## orthorhombic ruthenium diboride, DFT-r2SCAN optimised structure, a_0 < c_0 < b_0
LAK + Boltzmann transport with a constant mean free path results
remark: not checked against measurements
transverse orbital magnetoresistance Δρ/ρ at Bλ = 100 T nm (averaged over three axes): 0.49 %
transverse orbital magnetoresistance Δρ/ρ at Bλ = 1000 T nm (averaged over three axes): 22 %
orbital Δρ_∥/ρ_0 averaged over three axes at Bℓ = 100 T·nm: 0.11 %
orbital Δρ_∥/ρ_0 averaged over three axes at Bℓ = 1000 T·nm: 3.7 %

## L12 ZrRh3 in Pm-3m, r2SCAN-relaxed structure
r2SCAN + spin-orbit coupling + Boltzmann transport with a constant mean free path results
remark: not checked against measurements
transverse orbital magnetoresistance Δρ/ρ at Bλ = 100 T nm (averaged over three axes): 0.29 %
transverse orbital magnetoresistance Δρ/ρ at Bλ = 1000 T nm (averaged over three axes): 17 %
orbital Δρ_∥/ρ_0 averaged over three axes at Bℓ = 100 T·nm: 0.10 %
orbital Δρ_∥/ρ_0 averaged over three axes at Bℓ = 1000 T·nm: 3.2 %

## CaPtSb in Pnma, r2SCAN structure, axes b < a < c
LAK + Boltzmann transport with a constant mean free path results
remark: not checked against measurements
transverse orbital magnetoresistance Δρ/ρ at Bλ = 100 T nm (averaged over three axes): 2.0 %
transverse orbital magnetoresistance Δρ/ρ at Bλ = 1000 T nm (averaged over three axes): 46 %
orbital Δρ_∥/ρ_0 averaged over three axes at Bℓ = 100 T·nm: 1.0 %
orbital Δρ_∥/ρ_0 averaged over three axes at Bℓ = 1000 T·nm: 22 %

## ScNiP in Pnma, at the r2SCAN equilibrium geometry, lattice constants ordered b < a < c
LAK + Boltzmann transport with a constant mean free path results
remark: not checked against measurements; its Fermi surface is small, so slight doping could change this greatly
transverse orbital magnetoresistance Δρ/ρ at Bλ = 100 T nm (averaged over three axes): 7.7 %
transverse orbital magnetoresistance Δρ/ρ at Bλ = 1000 T nm (averaged over three axes): 260 %
orbital Δρ_∥/ρ_0 averaged over three axes at Bℓ = 100 T·nm: 1.5 %
orbital Δρ_∥/ρ_0 averaged over three axes at Bℓ = 1000 T·nm: 20 %